Computed values

In2O3:Pb (Ia-3, 6.25% of In sites, [Pb] = 1.9×10²¹ cm⁻³), periodically repeated neutral dopants, site with 6 O neighbors and point symmetry 2, r2SCAN lattice constants of the pristine host, no SOC by TASK on r²SCAN geometries (remark: not checked against measurements; another form is close in energy, and other methods may prefer it; its carriers are neither clearly free nor bound) -> mean energy of the minority-spin Pb s level in the conduction band (above the valence band edge) 3.00 eV, bottom of the minority-spin Pb s level in the conduction band (above the valence band edge) 2.69 eV, top of the minority-spin Pb s level in the conduction band (above the valence band edge) 3.12 eV, filling of the minority-spin Pb s level in the conduction band 0.0 %, share on Pb of the minority-spin Pb s level in the conduction band 36 %
TaBr5···SiHCl reactant complex on the gas-phase insertion pathway to Ta(SiHBrCl)Br4, multiplicity: singlet by r²SCAN-D4//ωB97X-D3(BJ) (remark: not checked against measurements) -> ΔH(298 K) relative to separated reactants -110.9 kJ mol⁻¹
Ga7AlAs8 (space group F-43m), Ni on Al's site, an ordered alloy by r²SCAN with HSE06 band edges (remark: this method missed its lab check) -> q_max (stable charge states) 0.00 e
a-InGaZnO (In:Ga:Zn = 2:1:3), O atom (bonded to 1 In, 1 Ga and 2 Zn; 2.97 Å from the defect) at an O vacancy holding one H (charge +1; as H on metal; the missing O was bonded to 2 In and 2 Zn; nearest metals Zn at 2.0 Å, In at 2.1 Å, In at 2.4 Å, Zn at 2.5 Å and Zn at 3.5 Å) by r²SCAN (remark: not checked against measurements; a learned potential made the glass; without the cell's charged background, about 0.2 eV higher per unit of positive charge; with the core hole its sign may differ) -> O 1s XPS binding energy shift (initial-state approximation) referenced to the mean of all O sites in the defect-free film 0.74 eV, initial-state ΔBE(O 1s) vs. the same atom without the defect 0.06 eV
gas-phase ligand exchange between Nb(CH3)F4 and Al(CH3)3 to form Nb(CH3)2F3 and Al(CH3)2F by collision theory for hard spheres 5 Å across (remark: not checked against measurements; no saddle was found, and the real rate may be far lower) -> log10 of an upper limit on the rate constant (cm³ molecule⁻¹ s⁻¹) at 100 °C in the high-pressure limit -9.5, log10 of an upper limit on the rate constant (cm³ molecule⁻¹ s⁻¹) at 200 °C in the high-pressure limit -9.5, log10 of an upper limit on the rate constant (cm³ molecule⁻¹ s⁻¹) at 300 °C in the high-pressure limit -9.4, log10 of an upper limit on the rate constant (cm³ molecule⁻¹ s⁻¹) at 400 °C in the high-pressure limit -9.4
bare β-Si3N4 (0001) surface, C atom (in C10H29N5Ta; bonded to 3 H and N; C-N 1.51 Å; one of 2 alike) of reacted Ta(NMe2)5 (split into C8H23N4Ta (on N and Si), H (on N) and C2H6N (on Si)), at a coverage of 0.67/nm² by r²SCAN on r²SCAN+rVV10 geometries (remark: the surface is metastable, as it has a lower form; other products may be lower) -> C Bader charge (ground state) 0.20 e, Bader charge on core-ionised C, counting the hole's positive charge -0.83 e, number of electrons gained by the adsorbate on core-hole formation from Bader analysis, which overestimates the charge transfer 0.17, spread of the C 1s initial-state shifts across like atoms (highest minus lowest) 0.31 eV
gaseous BO(OH), name: hydroxooxoboron by G0W0@ωB97X-D3(BJ)//ωB97X-D3(BJ) (remark: not checked against measurements) -> ionization energy of occupied level 6, counted from the highest, degenerate levels grouped 21.1 eV, ionization energy of occupied level 7, counted from the highest, degenerate levels grouped 30.4 eV, ionization energy of occupied level 8, counted from the highest, degenerate levels grouped 34.2 eV
4H-carborundum (space group P63mc), Al atom occupying a Si lattice site paired with an O interstitial defect, polytype 4H, total charge Q = 0, local symmetry Cs by HSE06 at r²SCAN's lattice -> O-C bond distance at the defect site 1.364 Å